DFT results

Compound & Symmetry & Method & Plasma energy ħω_p [eV] & v$_{F}$,rms [×10⁵ m/s] & ρ$_{0λ}$ product [×10⁻¹⁶ Ω m²] & ħω_p,min [eV] & ω$_{p}$,max [eV] & Product of resistivity and electron mean free path along the most favourable axis [×10⁻¹⁶ Ω m²] \\
\hline
intermetallic NbIrGa & P$\bar{6}$m2 & r²SCAN & 5.79 & 7.34 & 10.9 & 4.72 & 7.48 & 6.37 \\
Ti12Al3Sn & Pmmm & r²SCAN & 2.83 & 2.20 & 15.4 & 2.64 & 2.92 & 14.5 \\